DFT results

* orthorhombic ordered Mg₀.₅Zn₀.₅F₂ (space group Cmmm), neutral magnesium monovacancy (V_{Mg}), simulation box of 24 atoms: LDA total magnetization of the cell 2 μ_B, largest local spin magnetic moment μ_spin 0.194 μ_B
* rhombohedral LiAlSn₂O₆ (space group R3), neutral tin monovacancy (V_{Sn}) (site 1 of 2), simulation box of 40 atoms: PBE+D3 total magnetization of the cell 4 μ_B, largest local spin magnetic moment μ_spin 0.667 μ_B
* A-type yttrium(III) oxide, oxygen-site nitrogen (N_{O}) (6-fold site), doped with 11.1% nitrogen: r2SCAN total magnetization of the cell 1 μ_B, largest local spin magnetic moment μ_spin 0.556 μ_B
* KNa2BN2 (space group I4/mmm), Pb substituting for Na, 1 in 10: r2SCAN total magnetization of the cell 1 μ_B, largest local spin magnetic moment μ_spin 0.233 μ_B
* hexagonal BaInBO₃F₂ (space group P-62c), neutral indium monovacancy (V_{In}), simulation box of 48 atoms: r2SCAN total magnetization of the cell 3 μ_B, largest local spin magnetic moment μ_spin 0.435 μ_B
* orthorhombic ordered Hf₀.₂₅Zr₀.₇₅O₂ (space group Pmm2), zirconium-site antimony (Sb_{Zr}) (site 1 of 2), 1 in every 6 substituted: RPBE total magnetization of the cell 0.985 μ_B, largest local spin magnetic moment μ_spin 0.224 μ_B
* rhombohedral Cs₂O (cesium monoxide) (space group R-3m), neutral cesium monovacancy (V_{Cs}), simulation box of 36 atoms: r2SCAN total magnetization of the cell 1 μ_B, largest local spin magnetic moment μ_spin 0.205 μ_B
* orthorhombic Al₃BSb₂As₂ (space group Pmm2), boron-site silicon (Si_{B}), 1 in every 4 substituted: PBE (remark: doubtful) total magnetization of the cell 0.260 μ_B, largest local spin magnetic moment μ_spin 0.039 μ_B
* MgZnGe4O10 (space group Amm2), neutral Zn-on-Ge antisite (site 2 of 2), 48-atom cell: r2SCAN total magnetization of the cell 2 μ_B, largest local spin magnetic moment μ_spin 0.328 μ_B
* triclinic In₈O₁₁N (space group P1), widely separated impurity pair: LDA total magnetization of the cell 2 μ_B, largest local spin magnetic moment μ_spin 0.549 μ_B
* hexagonal Cu₂InAlO₄ (space group P-6m2), oxygen-site nitrogen (N_{O}) (site 4 of 4), doped with 4.17% nitrogen: PBEsol (remark: doubtful) total magnetization of the cell 0.417 μ_B, largest local spin magnetic moment μ_spin 0.075 μ_B
* cubic Cs₂SiF₆ (caesium hexafluorosilicate) (space group Fm-3m), neutral cesium monovacancy (V_{Cs}), simulation box of 36 atoms: PBEsol total magnetization of the cell 1 μ_B, largest local spin magnetic moment μ_spin 0.044 μ_B